## Y3ScO6 in Ia-3, #206, substitutional magnesium impurity at the scandium site (MgSc)
the study of a defect (r²SCAN, along one configuration coordinate) results
full width at half maximum of the defect emission at 300 K: 0.69 eV
defect Huang-Rhys factor S: 22.7

## Th2Hg in I4/mcm
r2SCAN meta-GGA results
volumetric mass density: 12.42 g/cm3
energy above the lowest-energy combination of other phases: -16 meV per atom
cohesive energy of the solid: 4.32 eV atom⁻¹
density of states at the Fermi level: 1.05 per eV per atom

## Ba3La4O9 in R3, #146, substitutional calcium impurity at the lanthanum site (CaLa)
the study of a defect (r²SCAN, against HSE06's band edges, with one trapped carrier's self-interaction removed) results
energy of formation of the defect with the Fermi energy at the gap centre, in the growth limit that favours it: -0.41 eV

## Ni7P4 in P-6m2, #187
r2SCAN meta-GGA results
volumetric mass density: 7.12 g/cm3
energy above the lowest-energy combination of other phases: 95 meV per atom
cohesive energy of the solid: 4.62 eV atom⁻¹
density of states at the Fermi level: 0.66 per eV per atom

## NaIrO2 in R-3m, #166, neutral oxygen vacancy (VO)
r²SCAN with the RPA's correction results
RPA-corrected oxygen vacancy formation energy: 3.40 eV

## Cu2B2Se3S in C2, #5
r2SCAN meta-GGA results
remark: no self-trapped carrier was found
self-trapping energy of the hole polaron: 0.00 eV

## TaRhGa in P63/mmc
r2SCAN meta-GGA results
cell volume per atom: 15.1 Å3/atom

## (021)-oriented zirconium digermanide surface in Cmcm, #63
DFT (PBEsol) results
surface energy per unit area: 1.29 J/m2

## La2RhSi3 in P6/mmm
r2SCAN meta-GGA results
cell volume per atom: 21.7 Å3/atom

## two-layer pseudowollastonite (calcium metasilicate)
r²SCAN+rVV10 results
formation energy per atom: -3.30 eV atom⁻¹
measured: formation enthalpy -377.4 kcal/mol (α (pseudowollastonite), 298 K)

## indium(III) hydroxide in R-3, #148
r2SCAN meta-GGA results
G: 44 GPa
elastic modulus (E): 111 GPa

## Bi2Al4O9 in Pbam
a search for surface states (r²SCAN) results
remark: may differ on a face or cut of like energy
calculated extension of empty surface states into the gap from the conduction band edge: 0.00 eV
calculated energy by which filled surface states extend into the bandgap: 0.00 eV
calculated energy range of the band gap covered by surface states: 0.00 eV

## Co2Pd3 in R-3m, #166
r2SCAN meta-GGA results
volumetric mass density: 10.76 g/cm3
energy above the lowest-energy combination of other phases: 74 meV per atom
cohesive energy of the solid: 4.30 eV atom⁻¹
density of states at the Fermi level: 0.97 per eV per atom

## (10-12)-oriented corundum-type Mg4Ta2O9 surface, on: cation
r2SCAN meta-GGA results
CO adsorption energy at a metal or metalloid cation site: -0.45 eV
H2O adsorption energy at a metal or metalloid cation site: -1.22 eV
E_ads(CO) − E_ads(H2O) on a metal or metalloid ion: 0.77 eV

## Al4CON2 in I-42m
r²SCAN+rVV10 results
formation energy per atom: -1.54 eV atom⁻¹

## anti-Ruddlesden–Popper Ca4Bi2O
r²SCAN+rVV10 results
volumetric mass density: 5.40 g/cm3
energy above the lowest-energy combination of other phases: -65 meV per atom
cohesive energy of the solid: 4.16 eV atom⁻¹

## NaGdTi2O6 in Pmn2_1, #31
r²SCAN+U results
remark: the magnetic order is undecided
highest magnetic moment on any atom: 6.87 μ_B
saturation magnetization: 0.73 T
energy advantage of parallel spin alignment over the best alternative arrangement: 0.0 meV per magnetic atom

## Li2Si in R-3m, #166
r²SCAN+rVV10 results
total magnetic moment per atom: 0.00 μ_B/atom

## GaAlAsP in R3m, interstitial C
the study of a defect (r²SCAN, against HSE06's band edges) results
energy of formation of the defect with the Fermi energy at the gap centre, in the growth limit that favours it: 4.00 eV
interstitial E_f at E_F = E_g/2 (elemental chemical potential): 4.00 eV

## CuZn2(AsO4)2 in P-1
HSE06 hybrid DFT results
remark: the magnetic order is undecided
total magnetic moment per atom: 0.00 μ_B/atom

## Sc2RhGa in Fm-3m, #225
r²SCAN+rVV10 results
calculated bandgap energy: 0.00 eV

## KBa3Ga5Se10Cl2 in P1, #1
the study of doping limits (r²SCAN+rVV10, against HSE06's band edges) results
E_C − E_F at the n-type doping limit: 1.24 eV
p-type pinning energy relative to the VBM: 0.78 eV

## Cu2ZnSiSe4 in Pmn21
HSE06 hybrid DFT results
calculated direct gap E_g^dir: 1.68 eV
calculated fundamental gap including spin–orbit effects: 1.65 eV
volumetric mass density: 5.17 g/cm3
energy above the lowest-energy combination of other phases: -15 meV per atom
measured: smallest direct gap 2.35 eV (wurtz-stannite, 300 K), band gap 2.15 eV (wurtz-stannite, indirect, E perpendicular to c, extrapolated to 0 K), density 5.25 g/cm³ (orthorhombic wurtz-stannite, calculated from X-ray cell)

## (01-18)-oriented Rh10GeAs4 surface in R-3m, #166
r2SCAN meta-GGA results
surface energy per unit area: 1.65 J/m2